Hf4AlAsN2 (P-6m2, No. 187); DFT-HSE06; DOS within ~0.2 eV of E_F: 0.260 states/eV per atom